DFT results

DFT-r2SCAN predicts that Zr$_{2}$CrPd in P4/mmm has an EFG tensor eigenvalue V$_{zz}$ for Zr of -1.28 ×10²¹ V/m², a Zr quadrupolar asymmetry parameter η$_{Q}$ of 0.00, a magnitude of the Zr quadrupole coupling constant of 5.45 MHz, a highest NQR transition frequency for Zr of 1.64 MHz, an EFG tensor eigenvalue V$_{zz}$ for Cr of 2.06 ×10²¹ V/m² and a Cr quadrupolar asymmetry parameter η$_{Q}$ of 0.00. DFT-r2SCAN gives BaSrLaBiO$_{6}$ in P222 an EFG tensor eigenvalue V$_{zz}$ for La of 0.99 ×10²¹ V/m², a La quadrupolar asymmetry parameter η$_{Q}$ of 0.59, a magnitude of the La quadrupole coupling constant of 4.93 MHz, a highest NQR transition frequency for La of 1.02 MHz, an EFG tensor eigenvalue V$_{zz}$ for Bi of 1.02 ×10²¹ V/m² and a Bi quadrupolar asymmetry parameter η$_{Q}$ of 0.60.